Computed values

compound & symmetry & method & enthalpy of formation [eV per atom] & lab value \\
\hline
Ni$_{4}$CdSb$_{12}$ & Im$\bar{3}$, No. 204 & r2SCAN+rVV10 & -0.1 & - \\
C$_{4}$N$_{4}$Te & P2$_{1}$2$_{1}$2$_{1}$, No. 19 & r2SCAN+rVV10 & 0.5 & - \\
CsPI$_{3}$ & P2$_{1}$/c, No. 14 & r2SCAN+rVV10 & -0.7 & - \\
NbPdB & Pnma, No. 62 & DFT-r2SCAN & -0.4 & - \\
Ca2MnF6 & I4/mmm & r2SCAN+U & -3.8 & - \\
ZrBi & Fm$\bar{3}$m, No. 225 & r2SCAN+rVV10 & -0.3 & - \\
Gd6WO12 & R-3 & r2SCAN+rVV10 & -3.6 & Gd6WO12 (phase not stated): formation enthalpy -6410.3 kJ/mol, or -3.4968 eV/atom (298 K) \\
Er3Pd2CuIn3 & P-62m & DFT-r2SCAN & -0.8 & - \\